Task: estimate the HSE06 result for BiErS3 (Pnma, no. 62) (remark: 4f levels left out).
Answer: theoretical least direct gap 2.90 eV and theoretical band gap with spin-orbit coupling 2.22 eV

Q: What does HSE06 give for columbite-type Ti2ZrO6?
A: The theoretical least direct gap is 4.89 eV and the theoretical band gap with spin-orbit coupling is 4.86 eV.

Task: estimate the HSE06 result for BeCd3Se4 (P-43m, no. 215).
Answer: theoretical least direct gap 2.12 eV and theoretical band gap with spin-orbit coupling 1.98 eV

Task: estimate the r²SCAN+rVV10 result for BiSc2SbO8 (P2/c).
Answer: theoretical least direct gap 2.12 eV

Task: estimate the HSE06 result for UNa2SiO6 (P42/m, no. 84).
Answer: theoretical least direct gap 4.23 eV

Task: estimate the r²SCAN+U result for Cr4Sb2O9 (C2/c, no. 15).
Answer: theoretical least direct gap 2.00 eV

Q: What does HSE06 give for CaCdBe2F8 (I-4)?
A: The theoretical least direct gap is 8.09 eV.

Task: estimate the HSE06 result for BaSi2O5 (P21/c, no. 14).
Answer: theoretical least direct gap 6.59 eV